Computed values

compound & space group & system & theory & remark & electron affinity [eV] \\
\hline
Rb2TiF5 & Immm & (010) surface, 6.3 Å film & r2SCAN+D3(BJ)-ATM & - & 1.9 \\
argutite (GeO₂) & - & (100)-oriented surface, thickness t = 6.6 Å & LDA & - & 6.4 \\
MgPbSnS3 & P3m1 & (11-20) surface, 4.0 Å film & LDA & - & 3.2 \\
potassium indium oxide KInO₂ & P6₃/mmc, hexagonal & (112̄0)-oriented surface, thickness t = 5.0 Å & r2SCAN+D4 & - & 2.3 \\
ordered In₀.₆Ga₀.₄P & Imm2, orthorhombic & (100)-oriented surface, thickness t = 8.0 Å & PBEsol & - & 4.1 \\
NdN & Fm-3m & (110) surface, 3.5 Å film & PBEsol & - & 1.6 \\
barium yttrium oxide Ba₃Y₂O₆ & I4/mmm, tetragonal & (101)-oriented surface, thickness t = 12.8 Å & HSE06 & - & 1.0 \\
Bi₂O₂BrI & - & two-dimensional crystal & HSE06 & doubtful & 4.8 \\
ordered PbS₀.₂Te₀.₈ & C2/m, monoclinic & (010)-oriented surface, thickness t = 9.0 Å & HSEsol+SOC & - & 3.9 \\
AsP₃ & Cm, monoclinic & two-dimensional crystal, 1 ML & r2SCAN+rVV10 & doubtful & 4.3 \\
MgZr₃Pt₂PdAl₂ & Amm2, orthorhombic & (110)-oriented surface, thickness t = 3.5 Å & r2SCAN & - & 3.7 \\
ZrS₂Br₂ & C2/m, monoclinic & two-dimensional crystal, 1 ML & r2SCAN+D3(BJ) & - & 4.5 \\
TiSn₄S₅Se₅ & Cm, monoclinic & two-dimensional crystal, 2 monolayers & r2SCAN+rVV10 & doubtful & 5.8 \\
Sr2PdO4 & Pbam & (010) surface, 14.6 Å film & OFR2 & - & 2.8 \\
monoclinic FeAsO₄ & P2₁/c, monoclinic & (010)-oriented surface, thickness t = 12.2 Å & vdW-DF & not the ground state & 6.2 \\
MgCdSSe & Pmn2₁, orthorhombic & (100)-oriented surface, thickness t = 8.3 Å & r2SCAN+rVV10 & - & 3.7 \\
gadolinium vanadium oxide GdVO₄ & I4₁/a, tetragonal & (001)-oriented surface, thickness t = 5.6 Å & HSE06 & - & 3.5 \\
YSiTe₃ & P3̄1m, trigonal & two-dimensional crystal, 1 ML & r2SCAN+D3(BJ) & - & 4.6 \\
SnGeSeTe & R3m, rhombohedral & (010)-oriented surface, thickness t = 6.3 Å & HSE06 & - & 4.0 \\
HfPt4S4Se6 & C2/m & sheet, 1 layer & r2SCAN & - & 4.6 \\
indium gallium aluminum phosphide InGaAlP₃ & Cc, monoclinic & (010)-oriented surface, thickness t = 5.9 Å & r2SCAN+D3(BJ) & - & 4.5 \\
ordered Cd₀.₅Hg₀.₅S & R3m, rhombohedral & (112̄0)-oriented surface, thickness t = 8.3 Å & HSE06@PBE & - & 4.4 \\
PbSbO₂I & Cmcm, orthorhombic & (100)-oriented surface, thickness t = 5.7 Å & r2SCAN & - & 4.5 \\
cesium lanthanum silver iodide Cs₂LaAgI₆ & - & slab model of the (101̄0) surface, thickness: approx. 7 Å & r2SCAN & - & 2.3 \\
MgFeF4 & C2/c & (001) surface, 5.3 Å film & r2SCAN & - & 3.6 \\
Sr₂SiO₄ & Fddd, orthorhombic & (010)-oriented surface, thickness t = 7.6 Å & r2SCAN & - & 2.4 \\
scandium indium gallium nitride ScIn₃GaN₅ & R3m, rhombohedral & (112̄0)-oriented surface, thickness t = 6.9 Å & PBEsol & - & 4.1 \\
MgCd₃Se₃Te & P3m1, trigonal & (112̄0)-oriented surface, thickness t = 8.7 Å & r2SCAN & - & 3.9 \\
barium bismuth niobium oxide Ba₂BiNbO₆ & C2/m, monoclinic & (010)-oriented surface, thickness t = 6.0 Å & LDA & - & 2.2 \\
Sr₂Ag₂NiO₂Se₂ & I4/mmm, tetragonal & (100)-oriented surface, thickness t = 5.9 Å & HISS & doubtful & 3.3 \\
GaSiO₃ & P3̄1m, trigonal & (101̄0)-oriented surface, thickness t = 8.1 Å & HSEsol & - & 3.7 \\
KLiO & Cmce & (001) surface, 6.4 Å film & HLE16 & - & 1.5 \\